crystal  symmetry  case  theory  remark  zero-field splitting D (spin-spin part only) [MHz]  size of the zero-field splitting E (spin-spin part only) [MHz]
3C-SiC  -  V_Si–O_C, 3C polytype, q = +1, S = 3/2, near-C3v symmetry  HSE06 hybrid DFT  such values missed their lab check; a state with opposed spins is lower; not HSE06's ground state; not corrected for spin contamination  1432  0.00
cubic Y₂O₃  Ia3̄  N_O defect, charge state +3, total spin 1, approximate point group C1  HSE06 hybrid DFT  such values missed their lab check; this charge is never the stable one; not corrected for spin contamination  36805  244
alpha-quartz SiO2  P3221  P on O's site, charge +1, spin 1, about C1 symmetry  PBEsol on HSE06 geometries  such values missed their lab check; the ground state is unsure; not corrected for spin contamination; values under 150 MHz may be the supercell's  8574  146
Si  -  V_Si–B_Si, defect charge -1, total spin 1, approximate point group C3v  r2SCAN on HSE06 geometries  such values missed their lab check; not corrected for spin contamination  679  0.00
zinc-blende GaP  F-43m  vacancy of Ga, charge -1, spin 1, about C3v symmetry  HSE06 hybrid DFT  such values missed their lab check; not corrected for spin contamination  840  0.00
HfSiO4  I41/amd  N on O's site, charge +3, spin 1, about C1 symmetry  HSE06 hybrid DFT  such values missed their lab check; this charge is never the stable one; a lower, rearranged state exists; not corrected for spin contamination  45554  504
cubic diamond (C)  -  Mg_C defect, defect charge 0, total spin 1, approximate point group C3v  PBEsol on HSE06 geometries  such values missed their lab check; not a gapped ground state in this method; not corrected for spin contamination  1003  0.00
bixbyite In₂O₃  -  N_O defect, charge state +3, total spin 1, approximate point group C1  r2SCAN on HSE06 geometries  such values missed their lab check; not corrected for spin contamination  35196  270
MgO  -  C_O defect, charge: +1 e, spin state: S = 3/2, approximate point group: m-3m (Oh)  PBEsol on HSE06 geometries  such values missed their lab check; not corrected for spin contamination; values under 150 MHz may be the supercell's  -1  0.00
AlN  -  N_Al defect, q = -2, S = 1, approx. Cs point group  PBEsol on HSE06 geometries  such values missed their lab check; not corrected for spin contamination; values under 150 MHz may be the supercell's  28108  9
ZnO  -  V_Zn–N_O, charge state +1, total spin 1, approximate point group C1  HSE06 hybrid DFT  such values missed their lab check; not corrected for spin contamination  35102  213
monoclinic Ga₂O₃  -  Nᵢ defect, q = +1, S = 1, approx. Cs point group  PBEsol on HSE06 geometries  such values missed their lab check; not corrected for spin contamination; values under 150 MHz may be the supercell's  25353  54
sapphire (Al₂O₃)  -  Nᵢ defect, charge state +1, total spin 1, approximate point group C1  r2SCAN on HSE06 geometries  such values missed their lab check; a lower, rearranged state exists; the ground state is unsure; not corrected for spin contamination  33527  189
beta-Si₃N₄  -  Cᵢ defect, q = 0, S = 1, approx. Cs point group  r2SCAN on HSE06 geometries  such values missed their lab check; not corrected for spin contamination; values under 150 MHz may be the supercell's  42732  140